Simulation summary

WNF (Imma), no spin / DFT-r2SCAN / cell volume per atom 11.9 Å3/atom
Tb2Er2Fe2NiCuC4 (P-4m2) / DFT-r2SCAN / cell volume per atom 15.3 Å3/atom
ScW2Ge (P42/n) / DFT-r2SCAN / cell volume per atom 16.8 Å3/atom
MoNiP2 (P-3m1) / r²SCAN+rVV10 / cell volume per atom 13.3 Å3/atom